Calculated properties

At the r2SCAN shifted to the HSE06 gap level, Cs3Ga4Al5 (space group I-4m2) shows a theoretical onset above band gap of 0.36 eV, an onset of direct absorption at 10 per μm of 1.23 eV, a direct absorption at 589 nm of 57 per μm and an efficiency of an ideal solar cell 0.5 μm thick by direct absorption of 4.7 %. According to r2SCAN+rVV10 shifted to the HSE06 gap, LiUBr<sub>6</sub> (space group C2, monoclinic) has a theoretical onset above band gap of 0.33 eV, an onset of direct absorption at 10 per μm of 3.29 eV, a direct absorption at 589 nm of 0.00 per μm and an efficiency of an ideal solar cell 0.5 μm thick by direct absorption of 4.1 %. At the r2SCAN+rVV10 shifted to the HSE06 gap level, C<sub>17</sub>H<sub>15</sub>ClN<sub>2</sub>O<sub>5</sub> (space group P-1, triclinic) shows a theoretical onset above band gap of 0.01 eV, an onset of direct absorption at 10 per μm of 3.35 eV, a direct absorption at 589 nm of 0.00 per μm and an efficiency of an ideal solar cell 0.5 μm thick by direct absorption of 6.8 %. At the r2SCAN+rVV10 shifted to the HSE06 gap level, Rb<sub>14</sub>Ba<sub>2</sub>O<sub>9</sub> (space group P-3, trigonal) shows a theoretical onset above band gap of 0.63 eV, an onset of direct absorption at 10 per μm of 3.75 eV, a direct absorption at 589 nm of 0.00 per μm and an efficiency of an ideal solar cell 0.5 μm thick by direct absorption of 3.7 %. According to r2SCAN+U shifted to the HSE06 gap, Mn<sub>3</sub>TeO<sub>8</sub> (space group Cmc2<sub>1</sub>, orthorhombic) has a theoretical onset above band gap of 0.02 eV, an onset of direct absorption at 10 per μm of 2.94 eV, a direct absorption at 589 nm of 0.00 per μm and an efficiency of an ideal solar cell 0.5 μm thick by direct absorption of 7.9 %. At the r2SCAN+rVV10 shifted to the HSE06 gap level, Ba<sub>2</sub>Mg<sub>2</sub>As<sub>2</sub>O (space group P6<sub>3</sub>/mmc, hexagonal) shows a theoretical onset above band gap of 0.54 eV, an onset of direct absorption at 10 per μm of 2.55 eV, a direct absorption at 589 nm of 0.00 per μm and an efficiency of an ideal solar cell 0.5 μm thick by direct absorption of 13.0 %. At the r2SCAN+rVV10 shifted to the HSE06 gap level, Fr<sub>2</sub>PuO<sub>5</sub> (space group P4/mmm, tetragonal) shows a theoretical onset above band gap of 0.09 eV, an onset of direct absorption at 10 per μm of 3.37 eV, a direct absorption at 589 nm of 0.00 per μm and an efficiency of an ideal solar cell 0.5 μm thick by direct absorption of 9.1 %. According to r2SCAN shifted to the HSE06 gap, NaPtPaS<sub>3</sub> (space group Cmcm, orthorhombic) has a theoretical onset above band gap of 0.24 eV, an onset of direct absorption at 10 per μm of 2.16 eV, a direct absorption at 589 nm of 7.3 per μm and an efficiency of an ideal solar cell 0.5 μm thick by direct absorption of 24.7 %. At the r2SCAN+rVV10 shifted to the HSE06 gap level, KScSe<sub>4</sub> (space group P4/nbm, tetragonal) shows a theoretical onset above band gap of 1.40 eV, an onset of direct absorption at 10 per μm of 2.40 eV, a direct absorption at 589 nm of 0.0095 per μm and an efficiency of an ideal solar cell 0.5 μm thick by direct absorption of 4.8 %. At the r2SCAN+rVV10 shifted to the HSE06 gap level, CsRb2As (space group P63/mmc) shows a theoretical onset above band gap of 0.21 eV, an onset of direct absorption at 10 per μm of 1.50 eV, a direct absorption at 589 nm of 12 per μm and an efficiency of an ideal solar cell 0.5 μm thick by direct absorption of 5.8 %. At the r2SCAN shifted to the HSE06 gap level, PtSnO4 (space group Cmmm) shows a theoretical onset above band gap of 1.42 eV, an onset of direct absorption at 10 per μm of 3.85 eV, a direct absorption at 589 nm of 0.0093 per μm and an efficiency of an ideal solar cell 0.5 μm thick by direct absorption of 2.9 %. At the r2SCAN+rVV10 shifted to the HSE06 gap level, GdScCCl<sub>2</sub> (space group P3m1, trigonal) shows a theoretical onset above band gap of 0.20 eV, an onset of direct absorption at 10 per μm of 1.64 eV, a direct absorption at 589 nm of 20 per μm and an efficiency of an ideal solar cell 0.5 μm thick by direct absorption of 26.2 %. At the r2SCAN+rVV10 shifted to the HSE06 gap level, CsHgBr2 (space group I-42m) shows a theoretical onset above band gap of 0.02 eV, an onset of direct absorption at 10 per μm of 2.52 eV, a direct absorption at 589 nm of 5.6 per μm and an efficiency of an ideal solar cell 0.5 μm thick by direct absorption of 31.7 %. According to r2SCAN shifted to the HSE06 gap, Hf<sub>2</sub>N<sub>2</sub>Te (space group Immm, orthorhombic) has a theoretical onset above band gap of 0.85 eV, an onset of direct absorption at 10 per μm of 3.25 eV, a direct absorption at 589 nm of 0.72 per μm and an efficiency of an ideal solar cell 0.5 μm thick by direct absorption of 14.9 %. According to r2SCAN+U shifted to the HSE06 gap, AcCdCr<sub>2</sub>O<sub>8</sub> (space group I-4m2, tetragonal) has a theoretical onset above band gap of 0.13 eV, an onset of direct absorption at 10 per μm of 2.01 eV, a direct absorption at 589 nm of 37 per μm and an efficiency of an ideal solar cell 0.5 μm thick by direct absorption of 21.2 %. According to r2SCAN+rVV10 shifted to the HSE06 gap, Tl<sub>2</sub>U<sub>2</sub>Se<sub>5</sub> (space group Cmce, orthorhombic) has a theoretical onset above band gap of 0.32 eV, an onset of direct absorption at 10 per μm of 1.85 eV, a direct absorption at 589 nm of 19 per μm and an efficiency of an ideal solar cell 0.5 μm thick by direct absorption of 23.7 %. At the r2SCAN+rVV10 shifted to the HSE06 gap level, Cs<sub>4</sub>Ag<sub>2</sub>AsP (space group Amm2, orthorhombic) shows a theoretical onset above band gap of 0.25 eV, an onset of direct absorption at 10 per μm of 2.28 eV, a direct absorption at 589 nm of 3.1 per μm and an efficiency of an ideal solar cell 0.5 μm thick by direct absorption of 23.9 %. At the r2SCAN+rVV10 shifted to the HSE06 gap level, K2PmBiSe4 (space group P2/m) (remark: 4f levels left out) shows a theoretical onset above band gap of 0.23 eV, an onset of direct absorption at 10 per μm of 3.18 eV, a direct absorption at 589 nm of 0.00 per μm and an efficiency of an ideal solar cell 0.5 μm thick by direct absorption of 8.5 %. According to r2SCAN+rVV10 shifted to the HSE06 gap, Rb<sub>3</sub>PaU<sub>2</sub>As<sub>6</sub> (space group C2/m, monoclinic) has a theoretical onset above band gap of 0.35 eV, an onset of direct absorption at 10 per μm of 1.60 eV, a direct absorption at 589 nm of 36 per μm and an efficiency of an ideal solar cell 0.5 μm thick by direct absorption of 23.2 %. According to r2SCAN+U shifted to the HSE06 gap, PbMgNiO4 (space group Imma) has a theoretical onset above band gap of 1.19 eV, an onset of direct absorption at 10 per μm of 3.90 eV, a direct absorption at 589 nm of 0.013 per μm and an efficiency of an ideal solar cell 0.5 μm thick by direct absorption of 3.0 %. At the r2SCAN shifted to the HSE06 gap level, LaSbS<sub>3</sub> (space group Pnma, orthorhombic) shows a theoretical onset above band gap of 0.23 eV, an onset of direct absorption at 10 per μm of 2.62 eV, a direct absorption at 589 nm of 2.7 per μm and an efficiency of an ideal solar cell 0.5 μm thick by direct absorption of 22.4 %. According to r2SCAN+rVV10 shifted to the HSE06 gap, AgGa<sub>5</sub>Te<sub>8</sub> (space group P-42m, tetragonal) has a theoretical onset above band gap of 0.12 eV, an onset of direct absorption at 10 per μm of 2.37 eV, a direct absorption at 589 nm of 7.5 per μm and an efficiency of an ideal solar cell 0.5 μm thick by direct absorption of 28.1 %. At the r2SCAN shifted to the HSE06 gap with spin–orbit coupling level, Pb<sub>2</sub>(Se<sub>2</sub>)(SeH)<sub>2</sub> (space group P1, triclinic) shows a theoretical onset above band gap of 0.20 eV, an onset of direct absorption at 10 per μm of 1.92 eV, a direct absorption at 589 nm of 20 per μm and an efficiency of an ideal solar cell 0.5 μm thick by direct absorption of 27.3 %. According to r2SCAN shifted to the HSE06 gap, KNaTl<sub>2</sub>O<sub>2</sub> (space group Cm, monoclinic) has a theoretical onset above band gap of 0.66 eV, an onset of direct absorption at 10 per μm of 3.02 eV, a direct absorption at 589 nm of 0.00 per μm and an efficiency of an ideal solar cell 0.5 μm thick by direct absorption of 9.9 %.